PBE0-D3(BJ) run on the gas-phase reaction Si(NEt2)(OMe)3 → Si(NHEt)(OMe)3 + C2H4 (remark: not checked against measurements) finished: reaction enthalpy ΔHr at T = 298 K = 86.5 kJ/mol, entropy of reaction at 298 K and 1 bar = 172 J/(mol K)
r2SCAN+rVV10 run on Zr(NMe2)4 adsorbed on bare amorphous InGaZnO4, coverage 0.86 per nm², intact (remark: partly dissociated, with a bond stretched by over 18%; one small patch, and a learned potential made the glass) finished: Bader charge on the adsorbate (net, positive for electron loss) = 0.29 e, change in vacuum level on adsorption = -1.56 eV
rev-vdW-DF2 run on reaction Cu(Me-amd)* → Cu(CH3NC(CH3)NCH2)* + H* on Al-terminated θ-CuAl2(001), Me-amd: N,N'-dimethylacetamidinate (remark: this method missed its lab check; the surface itself rearranges) finished: activation energy from the adsorbed reactant = 0.68 eV, energy of the activated complex relative to the reactant in the gas phase = -3.74 eV
DFT (r2SCAN) run on Bi substituting for Cu at the Σ5 (210)[001] symmetric tilt grain boundary in fcc Cu, one Bi atom per 0.14 nm² of boundary, pulled along its normal at 0 K with the lateral lattice held, 30-site bicrystal 3.6 Å across at its narrowest with boundaries 12 Å apart, strain counted from the clean bicrystal's length finished: distance between the Cu-Cu neighbours that the load stretches most (at 0% strain) = 2.55 Å, radius of the largest empty sphere between nuclei at 0% strain = 2.2 angstrom
r2SCAN-D4//ωB97X-D3(BJ) run on gaseous C2H3F, name: fluoroethylene finished: first adiabatic ionization energy = 9.99 eV
r2SCAN+rVV10 run on antipolar orthorhombic (Pbca) ZrO2 with Mg on 3.12% of the cation sites and compensating vacancies on 1.56% of the O sites, clamped to the polar phase's (111) plane at +3% biaxial strain, in its own lowest orientation, one quasi-random Zr31MgO63 cell (remark: not checked against measurements) finished: shortest pseudocubic lattice parameter = 5.111 angstrom, second-longest pseudocubic lattice parameter = 5.146 angstrom, longest pseudocubic lattice parameter = 5.329 angstrom
PBE0-D3(BJ)//ωB97X-D3(BJ) run on gas-phase abstraction pathway from HfF4 + CH3 to HfF3 + CH3F (remark: the same calculation in ωB97M-V missed its lab check on transition metals' reaction enthalpies; strong spin-orbit coupling is left out) finished: enthalpy change of the reaction at 298 K = 189.7 kJ/mol
r2SCAN ΔSCF run on monoclinic Ga2O3, complex formed by a C atom occupying an O lattice site and a Ge atom occupying a Ga lattice site (C_O–Ge_Ga), charge +1, on the O site with 3 Ga at 1.84 to 1.94 Å and the Ga site with 4 O at 1.84 to 1.87 Å, atom: C with 1 O at 1.58 Å, 1 Ge at 1.91 Å and 2 Ga at 1.96 to 2.00 Å, part of the defect (remark: such values missed their lab check) finished: C 1s initial-state CLS vs. C_i (q = +4) = -6.38 eV
optB88-vdW//rev-vdW-DF2 run on bond scission of adsorbed MoOF2 that gives MoF2* and O* on molybdenum (321) (remark: this method puts whole depositions too far uphill) finished: reaction energy for separately adsorbed reactants and products = -0.17 eV
r2SCAN + Landauer transport run on C solutes at the symmetric Σ11 (113)[1-10] tilt boundary in fcc Ir, interstitial, 8.16 solute atoms/nm² (remark: this method missed its lab check on pure metals' clean boundaries) finished: segregation-induced change in GB specific resistance = 0.385 fΩ m², Sharvin-corrected specific resistance = 0.671 fΩ m², mean electron reflection probability = 57.8 %, Landauer conductance per unit area = 0.8609 ×10¹⁵ S/m²
DFT (r2SCAN) run on GaAs, interstitial N (N_i), defect charge of +1 finished: Bader charge on a single Ga atom at 1.9 Å from the defect centre = 0.86 e, avg. Bader charge (2 As sites, 1.9 Å from defect center) = 0.02 e, avg. Bader charge (2 Ga sites, 3.3 Å from defect center) = 0.66 e, Bader charge on a single As atom at 3.4 Å from the defect centre = -0.64 e, avg. Bader charge (2 Ga sites, 3.6 Å from defect center) = 0.65 e, Bader charge on a single As atom at 3.6 Å from the defect centre = -0.66 e
B2GP-PLYP-D3(BJ)//ωB97X-D3(BJ) run on gas-phase dissociative electron attachment e⁻ + SnH2(vinyl) → SnH(vinyl) + H⁻ (remark: not checked against measurements) finished: thermochemical threshold Eth(0 K) = 1.30 eV
LAK + Boltzmann transport with a constant relaxation time run on RbAu5 (P6/mmm), r2SCAN structure (remark: the same calculation in r2SCAN missed its lab check on Hall coefficients for a constant mean free path; a component's sign depends on the scattering that is assumed) finished: ordinary RH at 295 K (H ∥ a, low-field limit, negative if electron-like) = 0.395 ×10⁻¹⁰ m³/C, low-field ordinary Hall coefficient RH at 295 K for B ∥ c = -2.08 ×10⁻¹⁰ m³/C, low-field ordinary Hall constant at 295 K, averaged over field directions (positive if hole-like) = -0.429 ×10⁻¹⁰ m³/C
DFT (r2SCAN) run on interstitial H2O (molecular or as 2 OH) in a-In-Ga-Zn-O with In:Ga:Zn = 4:1:1, at a site beside a void where it rests at charge 0 as two hydroxyls, with O bonded to In at 2.25 Å, In at 2.28 Å, In at 2.46 Å, and O bonded to In at 2.30 Å, In at 2.36 Å, In at 2.43 Å, In at 2.55 Å (remark: a learned potential made the glass; not checked against measurements, and a related check on crystals missed; one site in one model) finished: E(2 OH) − E(intact molecule) = -0.94 eV
r2SCAN+rVV10//rev-vdW-DF2 run on reaction Rh(cod)(Cp)* + O* → Rh(cyclo[CH2CH2CHCHCH2CHCHCH])(Cp)* + OH* on Rh(111) precovered with 7.6 O per nm², 1.57 nm² cell, cod: 1,5-cyclooctadiene (remark: the same calculation in rev-vdW-DF2 missed its lab check on clean surfaces' barriers; the layer rearranges into a higher form than its reference, and a lower one may exist; the search may have missed a lower arrangement of the layer; the slab's lower magnetic state isn't used) finished: activation energy relative to the separately adsorbed reactants = 0.95 eV
r2SCAN + Boltzmann transport with a constant relaxation time run on Hf2PbC MAX phase, r2SCAN lattice parameters and atomic positions (remark: this method missed its lab check on Hall coefficients for a constant mean free path; so anisotropic that a polycrystal's value can lie far from the mean) finished: ordinary RH at 295 K (H ∥ a, low-field limit, negative if electron-like) = -4.48 ×10⁻¹⁰ m³/C, low-field ordinary Hall coefficient RH at 295 K for B ∥ c = -1.18 ×10⁻¹⁰ m³/C, low-field ordinary Hall constant at 295 K, averaged over field directions (positive if hole-like) = -3.38 ×10⁻¹⁰ m³/C